Calculated properties

r2SCAN+rVV10 predicts that BCl3 adsorbed on α-cristobalite SiO2(101) with 4.9 Cl per nm² (coverage 0.61 per nm², intact) has a nearest nonbonded approach of adsorbate Cl to surface Cl of 3.48 Å and a largest change in B–Cl bond distance upon adsorption of 0.002 Å.